Cu (Fm-3m), ordered alloy with Mn substituting for 1 of 16 Cu atoms, neutral Im-3m Cu₁₅Mn cell, [110] uniaxial tensile loading, all other stresses relaxed to zero; DFT-r2SCAN; distance between the Cu-Cu neighbours that the load stretches most (at 7.5% tensile strain): 2.746 Å; distance between the Cu-Cu neighbours that the load stretches most (at 8.1% tensile strain): 2.767 Å; distance between the Cu-Cu neighbours that the load stretches most (at 8.8% tensile strain): 2.785 Å; distance between the Cu-Cu neighbours that the load stretches most (at 10% tensile strain): 2.825 Å
α-cristobalite SiO2(101) with 4.9 single silanols per nm², band of the Si-O stretch of OH bonded to Hf and Si (mixed with the torsion of OH bonded to Si; 2 modes per cell) at the reacting site before the step Hf-O-H* + TiCl4 → Hf-O-TiCl3* + HCl (earlier: HfCl4 binds at O-H and loses Cl as HCl, then H2O replaces the grafted group's Cl with OH, releasing HCl (three times)), 1.6 nm² cell; r²SCAN+rVV10; mean length of the stretching bonds: 1.668 Å; Cartesian force constant between the bond's two atoms (along the bond): 19.9 eV/Å²; share of the named motion in the band: 47 %
vitreous GeSe, one H2O molecule, one amorphous cell, at the diffusion path's bottleneck, nearest atom 1.98 Å from its center in the gas-free matrix, minimum penetrant–matrix distance H–Se 2.06 Å; rev-vdW-DF2 on r²SCAN+rVV10 geometries (remark: not checked against measurements; a learned potential made the glass; a lower path may be missing); barrier to permeation (highest point of the easiest path through the glass, relative to the free gas): 0.66 eV; barrier to diffusion (highest point of the easiest path through the glass, relative to the lowest site): 1.03 eV
4H-SiC (P63mc), F on C's site next to vanadium (V, which isn't a vacancy) on Si's site, in its lowest form at each charge; DD-r²SCAN (remark: not checked against measurements); relaxation volume (charge 0): 9.3 Å³; slope of the formation energy with tensile biaxial strain in the (001) plane (charge 0): -73 meV/%; slope of the formation energy with tensile strain under uniaxial stress along [100] (charge 0, minimum over orientations): -74 meV/%; slope of the formation energy with tensile strain under uniaxial stress along [100] (charge 0, maximum over orientations): 61 meV/%
amorphous indium-zinc oxide (2:1 In:Zn), 96 O atoms, melt-quench model no. 3, without defects; HSE06 on r²SCAN geometries (remark: such values missed their lab check; a learned potential made the glass); mean size of the quadrupole coupling C_Q of ¹⁷O (over all): 2.78 MHz; mean size of the quadrupole coupling C_Q of ¹⁷O (over the 23 bonded to 3 metals): 4.11 MHz; mean size of the quadrupole coupling C_Q of ¹⁷O (over the 72 bonded to 4 metals): 2.36 MHz
YAl₃N₄ (Cm), gold replacing aluminum (Au_Al), alloy with ordered site occupancy, 2a crystallographic site with 4 adjacent nitrogen atoms, 1.96 Å away on average, μi set to the energy per atom of each pure element; DFT-HSE06 (remark: not checked against measurements); formation energy with Fermi level in mid gap: 5.45 eV; most stable charge with Fermi level in mid gap: -2 e; formation energy with Fermi level at valence band top (charge +4): 4.13 eV; formation energy with Fermi level at valence band top (charge +3): 4.41 eV; formation energy with Fermi level at valence band top (charge -1): 7.60 eV; formation energy with Fermi level at valence band top (charge -2): 9.18 eV
wurtzite AlN (P63mc), Zr on Al's site next to interstitial N, charge +1, spin 1/2, about C1 symmetry, nucleus: N with 4 Al at 1.86 to 1.91 Å, 2.79 Å from the atom with the most spin; DFT-HSE06; principal ¹⁴N hyperfine value (smallest in size): 4.68 MHz; principal ¹⁴N hyperfine value (middle in size): 4.70 MHz; principal ¹⁴N hyperfine value (largest in size): 9.88 MHz; core-polarization part of the isotropic ¹⁴N hyperfine coupling: -1.52 MHz
near-interface C_O plus H in an a-Al₂O₃/a-InGaZn₄O₇ stack, 6.6 Å deep in a-InGaZn₄O₇, measured from interface 1; DFT-r2SCAN (remark: one site in one model; one charge is only metastable; the passivant doesn't stay bonded at the defect; includes a wider rearrangement of the stack; an unsure charge correction; its depth differs with its charge; the same calculation in HSE06 missed its lab check); transition level above valence band of amorphous InGaZn4O7 (+5/+4): 2.47 eV
HfO₂ (Pca2₁), magnesium–silicon complex (Mg_Hf–Si_Hf), charge -3, spin 1/2, about C1 symmetry, nucleus: Mg with 6 O at 2.11 to 2.27 Å, part of the defect, 3.19 Å from the atom with the most spin; PBEsol on HSE06 geometries (remark: the electron may be partly the host's own; the isotropic part lacks core polarization); isotropic ²⁵Mg hyperfine coupling a: -1.82 MHz; axial ²⁵Mg hyperfine coupling b (A∥ = a + 2b): -0.16 MHz
gaseous Nb(NMe2)3, name: tris(dimethylamido)niobium; G0W0@ωB97X-D3(BJ)//ωB97X-D3(BJ) (remark: not checked against measurements); binding energy of occupied level 19 (counted from the highest, with levels of like energy grouped): 38.2 eV
zirconium at the coincidence-lattice interface of aluminum (111) with the titanium-terminated (111) face of TiN, solute replacing Al, d = 3.6 Å from the interface plane, solute density 1/0.90 nm⁻², coincidence cell 13:12, twist 16.1°, ε(TiN) = -1.7%, -1.7%; DFT-r2SCAN (remark: not checked against measurements; an idealized interface, with no sites tried inside the TiN; may depend on the cell's size); segregation energy from a substitutional site in bulk Al (negative if bound): 0.14 eV
unmodified aluminum (111), ordered monolayer of the phosphonic acid C4H11O3P (R-PO(OH)2 → RPO3H* + ½ H2, R = butyl), areal density 4.15 nm⁻², 2-molecule supercell; r²SCAN+rVV10 on rev-vdW-DF2 geometries (remark: not checked against measurements); work function of the uncoated surface: 4.15 eV
6-layer stack of BN in Ab Ca Ab Bc Ab Bc stacking, site letters run upward through the stack, cations lowercase and anions uppercase; rev-vdW-DF2 (remark: not checked against measurements); mean electrostatic potential at layer 2's atoms minus layer 1's (from the bottom): -103.0 mV; mean electrostatic potential at layer 3's atoms minus layer 2's (from the bottom): 138.1 mV; mean electrostatic potential at layer 4's atoms minus layer 3's (from the bottom): 136.0 mV; mean electrostatic potential at layer 5's atoms minus layer 4's (from the bottom): -132.1 mV; mean electrostatic potential at layer 6's atoms minus layer 5's (from the bottom): 102.9 mV
amorphous Ga-Zn oxide (Ga:Zn = 1:2), Zn atom (bonded to 4 O; 3.88 Å from the defect) at an O vacancy (charge 0; the missing O was bonded to 1 Ga and 3 Zn; nearest metals Zn at 1.7 Å, Zn at 1.8 Å, Zn at 1.9 Å, Ga at 3.0 Å and Zn at 3.2 Å); DFT-r2SCAN (remark: such values missed their lab check; a learned potential made the glass; includes a lasting rearrangement of the glass); quadrupole coupling C_Q of ⁶⁷Zn: -18.0 MHz; field-gradient asymmetry η: 0.40
gas-phase dissociative ionization e⁻ + BCpMe2 → BCpMe⁺ + CH3 + 2 e⁻; r²SCAN-D4//ωB97X-D3(BJ) (remark: not checked against measurements); thermochemical threshold energy at 0 K: 8.39 eV
reaction CH₃C(C)NCCHN* → CH₃C(C)NC* + HCN* on Al/Co-terminated CoAl(110) precovered with 2.2 I per nm², surface cell area 0.91 nm²; rev-vdW-DF2 (remark: not checked against measurements); reaction energy (each species adsorbed separately): -0.54 eV
bare GaN(10-10) surface, surface N atom (bonded to 3 Ga, and to O of the adsorbate; 0.1 Å below the adsorbate-free surface's top heavy atom) beside intact adsorbed O3, surface coverage 1.01 nm⁻²; HSE06 ΔSCF on r²SCAN+rVV10 geometries (remark: its lab check passed, but had no case like this; at best metastable, as a reacted form is lower); core-level N 1s binding energy (from the vacuum level of the adsorbate-free surface, calibrated to one measured line): 403.54 eV; core-level N 1s binding-energy shift (relative to the substrate's own line): 1.76 eV
B at a subsurface interstitial site of Si-terminated tetragonal WSi₂(112), 1.2 B nm⁻², minimum-energy subsurface site no deeper than 2.15 Å; rev-vdW-DF2 (remark: this method missed its lab check on pure metals; reference state: metastable, as a structure with a displaced host atom lies lower); energy relative to B on the surface: -0.60 eV
hafnon (HfSiO₄), aluminum–aluminum complex (Al_Si–Al_Si), charge -1, spin 1/2, about Cs symmetry, nucleus: Hf with 8 O at 2.07 to 2.32 Å, 2.19 Å from the atom with the most spin; r²SCAN on HSE06 geometries (remark: this charge is never the stable one); net spin on the atom (in its Voronoi cell): -0.012 electrons
polar o-phase (Pca21) Hf₀.₅Zr₀.₅O₂ (111) film with 10 layers of metal ions and vacuum on both sides, polar along c, Hf and Zr ordered in alternate layers, positive face carrying 1 extra OH⁻ and negative face 1 extra H⁺ per 45 Å²; r²SCAN+rVV10 (remark: not checked against measurements); mean bond length of O bound to 2 cations (at the polarization's negative face): 2.00 Å; mean Bader charge of O bound to 2 cations (at the polarization's negative face): -1.27 e; mean bond length of O bound to 3 cations (at the polarization's negative face): 2.15 Å; mean Bader charge of O bound to 3 cations (at the polarization's negative face): -1.34 e; mean bond length of O bound to 4 cations (at the polarization's negative face): 2.18 Å; mean Bader charge of O bound to 4 cations (at the polarization's negative face): -1.33 e
gaseous WF4(NiPr2), name: (diisopropylamido)tetrafluorotungsten; ωB97M-V//ωB97X-D3(BJ) (remark: not checked against measurements); adiabatic ionization energy: 7.43 eV
the reaction Si3H8* + Br* → SiH3SiH2SiH2* + HBr* on Mo/Si-terminated tetragonal MoSi2(110); optB88-vdW//rev-vdW-DF2 (remark: not checked against measurements; an adsorbate has partly split; a bond is so stretched that an adsorbate may be little more than its pieces); reaction energy (each species adsorbed separately): 1.21 eV
a-ZrO₂ on a-Al₂O₃, O atom (bonded to 1 Al at 1.82 Å and 2 Zr at 2.09 to 2.11 Å; 0.2 Å from the defect's centre; at the interface) at an O vacancy (charge +1; spin moment 1 μB; 0.1 Å into the amorphous Al2O3 from the interface) in a stack; PBEsol ΔSCF on HSE06 geometries (remark: atoms' shifts narrowly missed their lab check; one small model of the interface; the mean of any spin-split line; atoms move off their sites; the defect has rebonded away from its first site); core-level O 1s binding-energy shift (relative to the same atom without the defect): 1.23 eV
amorphous InGaZnO₄ generated with a cooling rate of 270 K/ps, O atom (neighbours Ga at 1.86 Å (which has 4 O), In at 2.11 Å (3 O), In at 2.22 Å (5 O); 4.03 Å from the defect) at an O vacancy holding one H (charge 0; as H on metal; the missing O was bonded to 2 In and 1 Ga; nearest metals In at 2.0 Å, In at 2.1 Å, Ga at 2.2 Å, Ga at 3.4 Å and In at 3.5 Å); HSE06 on r²SCAN geometries (remark: not checked against measurements; a learned potential made the glass; the structure isn't a minimum in HSE06; this form is never the stable one in HSE06); isotropic ¹⁷O hyperfine coupling: -30.7 MHz; principal ¹⁷O hyperfine value (smallest in size): -21.7 MHz; principal ¹⁷O hyperfine value (middle in size): -21.7 MHz; principal ¹⁷O hyperfine value (largest in size): -48.7 MHz
A-type La₂O₃, nickel replacing lanthanum (Ni_La), μ_tot(q = +2) = 5 μB, μ_tot(q = +1) = 4 μB; DFT-HSE06 (remark: the same atoms are lower as another defect; the spin is unsure; such values missed their lab check); relaxation energy (charge +1, from the geometry of charge +2): 1.25 eV
the aqueous cleavage of the Si-N bond of Si(NH2)2F-N(SiH3)2 (a cluster model of silicon nitride) by H2PO4⁻, 3 further explicit waters, etchant at 1 mol/L, associative path; ωB97M-V/SMD//B3LYP-D4 (remark: this method missed its lab check); Gibbs energy of the third intermediate relative to the separated reactants (adduct, 25 °C): -61.8 kJ/mol; Gibbs energy of the fourth intermediate relative to the separated reactants (adduct, 25 °C): -26.3 kJ/mol; Gibbs energy of the fifth transition state relative to the separated reactants (Si-N breaks, 25 °C): -11.1 kJ/mol; Gibbs energy of the product complex relative to the separated reactants (25 °C): -52.5 kJ/mol
amorphous In-Ga oxide (In:Ga = 1:2), 12 O atoms (those within 4 Å of the defect) at an O vacancy holding one H (charge -1; as H on metal; the missing O was bonded to 3 Ga; nearest metals Ga at 1.6 Å, Ga at 2.1 Å, Ga at 2.9 Å, In at 3.1 Å and In at 3.4 Å); DFT-r2SCAN (remark: not checked against measurements; a learned potential made the glass; metals trap two of the electrons, and in HSE06 such forms are almost never as stable as charge +1; includes a lasting rearrangement of the glass; without the cell's charged background, about 0.2 eV higher per unit of positive charge); mean initial-state O 1s binding-energy shift (relative to the same atoms without the defect): 0.03 eV
Al adatom adsorbed above the outer Se atomic plane of free-standing monolayer Janus 2H-MoSSe; r²SCAN+rVV10+SOC (remark: such values missed their lab check); transition level above valence band (+1/0): 1.18 eV; transition level below conduction band (+1/0): 0.42 eV; transition level relative to the vacuum level (+1/0): -4.64 eV; transition level above valence band (0/-1): 1.97 eV; transition level below conduction band (0/-1): -0.38 eV; transition level relative to the vacuum level (0/-1): -3.84 eV
the gas-phase dissociative electron attachment e⁻ + SeMe(NEt2) → SeMe + NEt2⁻; PBE0-D3(BJ)//ωB97X-D3(BJ) (remark: not checked against measurements); thermochemical threshold energy at 0 K: 1.34 eV
OsAl (Pm-3m), Hf on Al's site, rich limits set by the pure elements or spontaneous vacancies, ignoring other compounds; optB86b-vdW on r²SCAN geometries (remark: not checked against measurements); solution energy (Os-rich, Hf from bulk Hf): -1.19 eV; solution energy (Al-rich, Hf from bulk Hf): -0.45 eV
ordered In₀.₂₅Al₀.₇₅As (P-43m), gadolinium replacing aluminum (Gd_Al), ordered structure, atoms exchanged with the bulk elements; rev-vdW-DF2 with HSE06 band edges (remark: the guest's 4f shell is frozen; not checked against measurements); formation energy with Fermi level in mid gap: 0.03 eV; most stable charge with Fermi level in mid gap: 0.00 e
monoclinic ZrO₂ (P2₁/c), cobalt replacing zirconium (Co_Zr), charge -2, spin 3/2, about C1 symmetry, nucleus: O with 3 Zr at 2.10 to 2.22 Å and 1 Co at 2.25 Å, 2.25 Å from the atom with the most spin; r²SCAN on HSE06 geometries; quadrupole coupling eQVzz/h of ¹⁷O: -0.60 MHz; net spin on the atom (in its Voronoi cell): 0.037 electrons